{"formula": "In3Cu4Ni4Pd", "sg": "P3m1", "case": "external pressure of 3 GPa", "xc": "HSE06", "average DOS within approximately ±0.4 eV of the Fermi level [states/eV per atom]": 0.336}